[optB88-vdW] ScHf2Nb in Pmm2, +0.75% biaxial strain in the (001) plane: density of states within about 0.2 eV of the Fermi energy = 0.947 states/eV per atom, mean Fermi speed = 2.892 10⁵ m/s
[DFT (LDA)] CdGe2SnO5 in P3m1, no. 156, on the lattice of MgGe2SnO5 (remark: doubtful: it relaxed to a cell whose proportions differ from the given one's by over 8%): density of states within about 0.2 eV of the Fermi energy = 0.128 states/eV per atom
[DFT-PBE] Cu2NiAl in F-43m, no. 216: density of states within about 0.2 eV of the Fermi energy = 0.410 states/eV per atom, mean Fermi speed = 8.010 10⁵ m/s, G_Hill = 35.98 GPa, E_VRH = 99.91 GPa, c11 = 151.9 GPa, c12 = 147.9 GPa
[PW91+SOC] Si3GeSn2 in Imm2, no. 44, -1.5% uniaxial strain along [010]: density of states within about 0.2 eV of the Fermi energy = 0.060 states/eV per atom
[TPSS] Ti3TaSi4 in Pmmm, no. 47: density of states within about 0.2 eV of the Fermi energy = 0.570 states/eV per atom
[PW91] ordered AuGa0.5Al1.5 in Pmmm, no. 47, at 3 GPa: density of states within about 0.2 eV of the Fermi energy = 0.383 states/eV per atom
[DFT-PBE] Ti3Ni3Al2 in Pm, no. 6, +2% uniaxial strain along [001]: density of states within about 0.2 eV of the Fermi energy = 0.881 states/eV per atom
[DFT-PBEsol] TaGe in F-43m, no. 216: density of states within about 0.2 eV of the Fermi energy = 0.813 states/eV per atom, mean Fermi speed = 3.888 10⁵ m/s, c11 = 103.9 GPa, c12 = 93.56 GPa, c44 = -15.52 GPa